First-principles data

compound	space group	case	theory	result
WSiC₂	P3m1, trigonal	-	DFT (PBE)	density of electronic states g(E) within roughly 0.2 eV on either side of the Fermi level 0.336 states/eV per atom
Hf2Zr3N5	R-3m	-	DFT (PBE)	density of electronic states g(E) within roughly 0.2 eV on either side of the Fermi level 0.340 states/eV per atom
RhAl₅	Amm2, orthorhombic	uniaxial strain ∥ [010]: +3%, transverse dimensions constant	DFT (PBEsol)	density of electronic states g(E) within roughly 0.2 eV on either side of the Fermi level 0.400 states/eV per atom; energy relative to the unstrained structure 6.810 meV atom⁻¹; σ_uniaxial (tensile > 0) 4.667 GPa
TiNbCo4	F-43m	+1.5% biaxial strain in the (001) plane	DFT (r2SCAN)	density of electronic states g(E) within roughly 0.2 eV on either side of the Fermi level 1.099 states/eV per atom; spin polarization P close to the Fermi level 27.37 %; maximum spin magnetic moment on a single atom 1.544 μ_B